Simulation summary

crystal & case & method & remark & result \\
\hline
Si(001)-2×1 with H background coverage around the reaction site and one Ge atom just beneath that site & reaction SiH2Cl2(g) → SiH2Cl* + Cl* (dissociative adsorption) at the two atoms of one dimer (bare Si and bare Si), 2.36 nm² cell & transition-state theory on r2SCAN+rVV10 & this method missed its lab check on barriers & log10 of the surface reaction rate constant in s⁻¹, starting from the adsorbed state, at 800 °C 11.5; log10 of the surface reaction rate constant in s⁻¹, starting from the adsorbed state, at 1000 °C 11.6 \\
otherwise clean silicon(001)-2×1, strained by +1.5% in-plane & reaction PH2* → PH* + H* (decomposition of an adsorbed fragment; the group's H moves to a surface Si atom that is two bonds from its site, and its P atom bonds to a surface Si atom that is bonded to its site) at the two atoms of one dimer (Si-PH2 and Si-H), 2.44 nm² cell & transition-state theory on r2SCAN+rVV10 & this method missed its lab check on barriers; a bare dimer is flat rather than buckled in some state; a spin crossing wasn't calculated; on this stretched face a flat dimer may be lower & common logarithm of the reaction rate constant over the barrier (s⁻¹) at T = 400 °C 6.7; common logarithm of the reaction rate constant over the barrier (s⁻¹) at T = 600 °C 8.1; common logarithm of the reaction rate constant over the barrier (s⁻¹) at T = 800 °C 8.9; common logarithm of the reaction rate constant over the barrier (s⁻¹) at T = 1000 °C 9.5 \\
OH-covered amorphous SiO$_{2}$ (4.1 nm⁻²) & etch step (*O)SiF3 + HF(g) + H2O(g) → *OH + H2O(g) + SiF4(g) (HF breaking the last Si-O back bond, with H2O as the proton's relay; once the site has reacted with 2 HF), at a site where one Si atom starts bonded to F at 1.57, F at 1.57, F at 1.57, O at 1.59 Å, 1.45 nm² cell & transition-state theory on RPBE//r2SCAN+rVV10 & r2SCAN+rVV10 missed its lab check on barriers; one patch of a glass that a learned potential made; one site of one small amorphous model; the products lie above the transition state; the surface is metastable, as it has a lower form & log10 of the surface reaction rate constant in s⁻¹ at 25 °C, from the adsorbed state 1.7; log10 of the surface reaction rate constant in s⁻¹ at 250 °C, from the adsorbed state 6.5; log10 of the surface reaction rate constant in s⁻¹ at 600 °C, from the adsorbed state 9.1 \\
β-Si3N4(0001) with 6.0 OH and 6.0 NH per nm² & etch step (*N)2(*NH)Si(OH) + HF(g) + HF(g) → (*N)2SiF(OH)···*NH2 + HF(g) (HF adding across the Si-N back bond (to *NH), with a second HF as the proton's relay), 1.50 nm² cell & transition-state theory on RPBE//r2SCAN+rVV10 & r2SCAN+rVV10 missed its lab check on barriers; a higher saddle may lie on the way; the products lie above the transition state; the surface is metastable, as it has a lower form & log10 k (k in s⁻¹, reaction from the adsorbed state, 25 °C) -6.1; log10 k (k in s⁻¹, reaction from the adsorbed state, 250 °C) 1.6; log10 k (k in s⁻¹, reaction from the adsorbed state, 600 °C) 5.7 \\
a-InGaZnO$_{4}$ surface, OH coverage 6.9 nm⁻² & reaction O-Ta(NtBu)(NEt2)2* + H2O → O-Ta(NtBu)(NEt2)(OH)* + HNEt2 (co-reactant's ligand exchange; following O-H* + Ta(NtBu)(NEt2)3 → O-Ta(NtBu)(NEt2)2* + HNEt2; the grafted Ta is bonded to two O of the surface), 1.16 nm² cell & transition-state theory on ωB97M-V//r2SCAN+rVV10 & r2SCAN+rVV10 missed its lab check on barriers; a higher saddle may lie on the way; one patch of a glass that a learned potential made; the reference surface relaxed to a lower form & log10 of the surface reaction rate constant in s⁻¹, starting from the adsorbed state, at 400 °C 6.8 \\